DFT results

Calculations on Hg₃MgSe₂Te₂ (No. 160) with PET-OMat-S (machine-learned potential) yield a frequency of the lowest Γ-point optical mode (negative values denote imaginary frequencies) of 17.01 cm^-1.
Calculations on NbCoAl (No. 189) with SevenNet-l3i5 (machine-learned potential) (remark: doubtful: it relaxed to a cell whose proportions differ from the given one's by over 8%) yield a frequency of the lowest Γ-point optical mode (negative values denote imaginary frequencies) of 86.65 cm^-1.
Calculations on TaRhCoZn (No. 216) with WC yield a frequency of the lowest Γ-point optical mode (negative values denote imaginary frequencies) of 169.8 cm^-1.
With DFT-PBEsol, we obtain for CaPdNi (No. 74) a frequency of the lowest Γ-point optical mode (negative values denote imaginary frequencies) of 96.14 cm^-1.
With PET-MAD-S 1.6 (machine-learned potential), we obtain for ZrTiPt₁₀P₂ (No. 139) a frequency of the lowest Γ-point optical mode (negative values denote imaginary frequencies) of 66.32 cm^-1.
With PET-OMat-S (machine-learned potential), we obtain for Pt4NiCuGa2 (P4/mmm) a frequency of the lowest Γ-point optical mode (negative values denote imaginary frequencies) of -32.78 cm^-1.
With MACE-MPA-0 (machine-learned potential), we obtain for LaPd₂P (No. 65) a frequency of the lowest Γ-point optical mode (negative values denote imaginary frequencies) of 54.01 cm^-1.
With rVV10, we obtain for C₂₄H₁₆ (No. 4) (at 2 GPa) a frequency of the lowest Γ-point optical mode (negative values denote imaginary frequencies) of 32.74 cm^-1.
Calculations on Lu₃In₅ (No. 65) with MACE-MPA-0 (machine-learned potential) yield a frequency of the lowest Γ-point optical mode (negative values denote imaginary frequencies) of 20.75 cm^-1.
With r²SCAN+D3(BJ), we obtain for CO₂ (No. 136) (at 2 GPa) a frequency of the lowest Γ-point optical mode (negative values denote imaginary frequencies) of 129.5 cm^-1.
Calculations on MnRu₂PdCo₂ (No. 99) with SevenNet-l3i5 (machine-learned potential) (remark: not the ground state) yield a frequency of the lowest Γ-point optical mode (negative values denote imaginary frequencies) of 79.35 cm^-1.
With PET-MAD-S 1.6 (machine-learned potential), we obtain for LiAgBa₂Te₂F₂ (No. 115) a frequency of the lowest Γ-point optical mode (negative values denote imaginary frequencies) of 53.12 cm^-1.